DFT results

With r2SCAN meta-GGA, we obtain for BaRuIrB2 (#119) an ε″ (interband, 0.5 eV) of 2.5, an ε″ (interband, 0.75 eV) of 7.1, an ε″ (interband, 1 eV) of 6.0, an ε″ (interband, 1.25 eV) of 5.9, an ε″ (interband, 1.5 eV) of 6.2 and an ε″ (interband, 2 eV) of 8.6.
Calculations on Pr3TiSb5 (P63/mcm) with r²SCAN+rVV10 yield an ε″ (interband, 3 eV) of 16 and an ε″ (interband, 5 eV) of 11.
Calculations on LaCu3Mn4O12 (Im-3) with r²SCAN+U yield an ε″ (interband, 3 eV) of 6.2 and an ε″ (interband, 5 eV) of 6.1.
Calculations on CaAg4Al4 (#87) with r2SCAN meta-GGA yield an ε″ (interband, 0.5 eV) of 9.1, an ε″ (interband, 0.75 eV) of 22, an ε″ (interband, 1 eV) of 33, an ε″ (interband, 1.25 eV) of 43, an ε″ (interband, 1.5 eV) of 40 and an ε″ (interband, 2 eV) of 29.